| Compound | System | Theory | Remark | Result |
|---|---|---|---|---|
| layered hexagonal (held flat) AlN with Sc on 12.5% of the cation sites | stress-free, one quasi-random Al42Sc6N48 cell | DFT (r2SCAN) | not checked against measurements | energy relative to the wurtzite phase 165.5 meV per formula unit |
| adlayer of acac on Si-terminated MnP-type RhSi(011) (axes b < a < c) | 1.58 nm² cell, acac: acetylacetonate | rev-vdW-DF2 | - | surface work function at 0.6 adsorbates/nm² 4.00 eV; mean atoms-in-molecules (Bader) net charge per adsorbate at 0.6 per square nanometre -0.99 e; surface work function at 1.3 adsorbates/nm² 4.00 eV; mean atoms-in-molecules (Bader) net charge per adsorbate at 1.3 per square nanometre -1.23 e; surface work function at 1.9 adsorbates/nm² 3.69 eV; mean atoms-in-molecules (Bader) net charge per adsorbate at 1.9 per square nanometre -1.23 e |
| polar orthorhombic (Pca21) ZrO2 with La on 6.25% of the cation sites and Ta on 6.25% of the cation sites | stress-free, one quasi-random Zr28La2Ta2O64 cell, single domain, axis 1 the long one and 3 along the polarization as counted from fluorite | DFT (PBEsol) | not checked against measurements | elastic stiffness C44 78 GPa; elastic stiffness C55 76 GPa; elastic stiffness C66 111 GPa |
| amorphous Si3N4 with 4.3 NH2 and 4.3 NH per nm² | reaction N-H* + HfCp2Cl2 → N-Hf(C5H5)2Cl* + HCl (HfCp2Cl2 = dichlorobis(cyclopentadienyl)hafnium) at a full inhibitor layer of acetic acid (bound by AcOH + NH2* → C2H3O2* + NH3; 4.3 per nm²), less one molecule per cell,, 1.16 nm² cell, gas at 10 Pa | transition-state theory on rev-vdW-DF2//r2SCAN+rVV10 | not checked against measurements; a spectator ligand has slipped on or left its metal; its edge-sharing tetrahedra may be unusually reactive; one patch of a glass that a learned potential made; the slab has a lower form; with estimated vibrations | log10 of the net turnover frequency in s⁻¹ at 150 °C, neglecting competing reactions -28.2; log10 of the net turnover frequency in s⁻¹ at 250 °C, neglecting competing reactions -23.3; log10 of the net turnover frequency in s⁻¹ at 350 °C, neglecting competing reactions -19.9 |
| OH-terminated amorphous Al₂O₃ (7.2 OH nm⁻²) | C atom (in CO2; bonded to 2 O, and to O of the surface) of reacted CO2 (turned into CHO3 (with OH from the slab, on Al)), at a coverage of 0.90/nm² | r2SCAN ΔSCF on r2SCAN+rVV10 geometries | not checked against measurements; one small patch, and a learned potential made the glass; the surface is metastable, as it has a lower form; other products may be lower; less sure, as electrons probably drifted into a level that the hole pulls down | C 1s core-level shift with respect to C bound to 2 O atoms in gaseous CO₂ -2.14 eV; final-state contribution to the C 1s core-level shift relative to C bonded to 2 O in gas-phase CO₂ -2.11 eV |
| gaseous W(NH2)3⁺ | triplet, cation of: triamidotungsten | r2SCAN-D4//ωB97X-D3(BJ) | a ground state's spin is unsure | E(singlet) − E(triplet) 0.26 eV |
| (100)-oriented Si₀.₅Ge₀.₅ with a bare surface (tilted dimers, p(2×2) superstructure) | S atom (in SH; bonded to H, and to Si of the surface) of reacted H2S (split into SH (on Si) and H (on Ge)), at a coverage of 0.82/nm² | r2SCAN+rVV10 | one random arrangement of the alloy; other products may be lower | d(S–H) 1.35 Å; bond length between adsorbate S and surface Si 2.15 Å; height above the topmost non-hydrogen atom of the adsorbate-free surface 1.5 Å |
| Br_Ni in NiAl(110) (Al/Ni-terminated, site depth 4.2 Å) | - | rev-vdW-DF2 | - | vertical offset of Br above the highest atoms of the clean substrate -4.04 Å; distance of Br from the ideal lattice position 0.11 Å; nearest Br–Al separation 2.61 Å; nearest Br–Ni separation 2.89 Å; net Bader charge of Br -1.14 e; max. host atom displacement 0.31 Å |